Calculated properties

transition-state theory on rev-vdW-DF2//r²SCAN+rVV10 predicts that the reaction O-Sb(OEt)2* + H2O + H2O → O-Sb(OH)(OEt)* + EtOH + H2O (co-reactant's ligand exchange; following O-H* + Sb(OEt)3 → O-Sb(OEt)2* + EtOH; the grafted Sb is bonded to one O of the surface) on α-cristobalite SiO2(101) with 4.9 single silanols per nm² (1.63 nm² cell) (remark: r2SCAN+rVV10 missed its lab check on barriers; the products lie above the transition state) has a log10 of the rate constant of crossing the barrier in s⁻¹ (from the adsorbed state, 100 °C) of 3.4, a log10 of the rate constant of crossing the barrier in s⁻¹ (from the adsorbed state, 200 °C) of 5.1, a log10 of the rate constant of crossing the barrier in s⁻¹ (from the adsorbed state, 300 °C) of 6.3 and a log10 of the rate constant of crossing the barrier in s⁻¹ (from the adsorbed state, 400 °C) of 7.1.
transition-state theory on RPBE//r²SCAN+rVV10 predicts that the etch step I(g) → I (on its neighbour Ge), with the surface's Ge-Ge (the named bond) parted, which frees GeI3 (the first reaction of I• near the Ge-Ge back bond of (*Ge)GeI3) on Ge(111), with one H on each top Ge atom (1.25 nm² cell) (remark: r2SCAN+rVV10 missed its lab check on barriers; a barrierless path may exist; a lower path may exist; another bond may react more easily; semilocal DFT tends to lower or remove radicals' barriers) has a log10 of the rate constant of crossing the barrier in s⁻¹ (from the adsorbed state, 25 °C) of 1.7 and a log10 of the rate constant of crossing the barrier in s⁻¹ (from the adsorbed state, 250 °C) of 6.4.